Computed values

## Nb2V4N3 (C2)
HSE06 results
formation energy: -1.0 eV per atom

## GaPt2Mg4Ge (P-6m2, #187)
r²SCAN+SOC results
formation energy: -0.7 eV per atom

## TaSiC2 (R3m)
SevenNet-0 (machine-learned potential) results
formation energy: -0.1 eV per atom

## Li2MgZnBi2 (P-4m2)
BEEF-vdW results
formation energy: -0.3 eV per atom

## MgNa2SiS4 (I-42m, #121)
r²SCAN+D3(BJ)-ATM results
formation energy: -1.4 eV per atom

## Al4BAs4Sb (R3m, #160)
PBEsol results
formation energy: -0.1 eV per atom

## InRb2CsBr4 (P2/m, #10)
LDA results
formation energy: -1.9 eV per atom

## Al5P2Sb3 (C2, #5)
r2SCAN results
formation energy: -0.4 eV per atom

## ZnPb2MgSe4 (P-42m, #111)
r2SCAN results
formation energy: -0.7 eV per atom

## Ta2Fe3Mn (R-3m)
r2SCAN results
formation energy: -0.1 eV per atom

## magnesium tungsten oxide (Cmcm, #63)
optPBE-vdW results
formation energy: -2.6 eV per atom
experiment: MgWO4 (P2/c): formation enthalpy -345.2 kcal/mol (298 K)

## Al4Cu2Ir (Cmmm, #65)
PET-OMAD-S (machine-learned potential) results
formation energy: -0.5 eV per atom

## Cu3AsS2Se2 (C2)
MS1 results
formation energy: -0.1 eV per atom

## AuSrSi (P-6m2, #187)
PBEsol results
formation energy: -0.7 eV per atom

## PdAu6 (P4/mmm, #123)
PBEsol results
formation energy: 0.0 eV per atom

## Zn7HgSe8 (P3m1, #156)
PET-MAD-S 1.6 (machine-learned potential) results
formation energy: -0.8 eV per atom

## HgMgSe2 (R-3m, #166)
RPA@r²SCAN results
formation energy: -0.8 eV per atom

## Sn2Ag2Ba (I4/mmm, #139)
WC results
formation energy: -0.5 eV per atom

## Pd5Pt (Cmmm, #65)
HSE06 results
formation energy: 0.0 eV per atom

## PtTe5 (P2/m, #10)
rMS-RPBEl results
formation energy: -0.2 eV per atom

## TlCs2Cl3 (Immm, #71)
r2SCAN results
formation energy: -1.9 eV per atom

## TiSnTaSe6 (P3m1)
r²SCAN+D3(BJ) results
formation energy: -0.8 eV per atom

## double perovskite strontium aluminum niobate
r2SCAN results
formation energy: -3.3 eV per atom

## ScIn2GaO6 (P-6m2)
WC results
remark: doubtful: it includes the strain energy of another functional's geometry
formation energy: -2.2 eV per atom